crystal; space group; method; result
SrAcPt2; Amm2; r²SCAN; "shortest Pt–Pt distance 2.94 Å; shortest Ac–Pt bond length 3.15 Å; shortest Sr–Pt bond length 3.15 Å"
Ce1 Na2 Te4 Th1; P2/m; r2SCAN+rVV10; "shortest Th–Te bond length 3.15 Å; shortest Na–Te bond length 3.19 Å; shortest Ce–Te bond length 3.20 Å"
Co2(SO4)3; Pbcn; r2SCAN+U; "shortest S–O bond length 1.45 Å; shortest Co–O bond length 1.91 Å"
In1 Te2 Y1; R-3m; r2SCAN+rVV10; "shortest Y–Te bond length 3.09 Å; shortest In–Te bond length 3.37 Å"
Ba3 Rh2; R-3; r²SCAN; "shortest Rh–Rh distance 2.76 Å; shortest Ba–Rh bond length 3.03 Å"
Co2 Gd3 Ge4; C2/m; r²SCAN; "shortest Co–Ge bond length 2.35 Å; shortest Gd–Co bond length 2.92 Å; shortest Gd–Ge bond length 2.99 Å"
Fe2 Ge3; P-4c2; r²SCAN; shortest Fe–Ge bond length 2.32 Å
Ga1 Ru5 Ti6; Immm; r²SCAN; "shortest Ti–Ru bond length 2.64 Å; shortest Ti–Ga bond length 2.69 Å"